First-principles data

HfIr₃(111) [Pm3̄m] on top of Ar(111) [Fm3̄m] | r²SCAN+rVV10 (remark: this method failed a lab check: work of separation) | separation work: 0.205 J/m^2
YCu4Al2 in I4/mmm | r2SCAN | volume: 14.7 Å3/atom
CaSnO₃(001) [Pnma] on top of CuGaSe₂(110) [I4̄2d], lattice match 2 | r²SCAN+rVV10 | separation work: 1.12 J/m^2 | shortest interfacial contact distance: 1.90 Å | interface dipole: -0.890 eV
interface between Re₃Sr and a-Al₂O₃ | r2SCAN (remark: a learned potential made the glass; this method failed a lab check: effective work function on HfO₂) | effective work function: 3.23 eV
film of Ni₃S₂(101̄1) [R32] on MgAl₂C₂(0001) [P3̄m1] | r²SCAN+rVV10 with HSE06 band edges (remark: this method failed a lab check: a barrier's change between two metals on one substrate) | electron injection barrier: 2.08 eV | hole injection barrier: 0.450 eV
Fm-3m Ag(100) on Fm-3m LaP(100) | r²SCAN+rVV10 with HSE06 band edges (remark: this method failed a lab check: a barrier's change between two metals on one substrate) | electron injection barrier: -0.419 eV | hole injection barrier: 0.493 eV
NdMg₂(110) [Fd3̄m] on top of K₂PtS₂(011) [Immm] | r²SCAN+rVV10 (remark: this method failed a lab check: work of separation) | separation work: 0.642 J/m^2
film of RuAl(110) [Pm3̄m] on GeO₂(100) [P4₂/mnm] | r²SCAN+rVV10 with HSE06 band edges (remark: this method failed a lab check: a barrier's change between two metals on one substrate) | electron injection barrier: -0.0890 eV | hole injection barrier: 3.84 eV
Pm-3m Ti3AlN(110) on R3m BaTiO3(11-20) | r²SCAN+rVV10 | shortest interfacial contact distance: 1.91 Å | interface dipole: -0.105 eV
P-3m1 HfS2(0001) on P63mc InN(0001)A | r²SCAN+rVV10 | separation work: 1.10 J/m^2 | shortest interfacial contact distance: 1.70 Å
Re(0001)/baddeleyite-structured ZrO₂(001) | r²SCAN+rVV10 | interfacial distance: 1.40 Å
I4/mmm In(101) on Cmcm ScGe(010), fit 3 | r²SCAN+rVV10 | separation work: 1.37 J/m^2 | shortest interfacial contact distance: 2.91 Å | CPD: 1.18 eV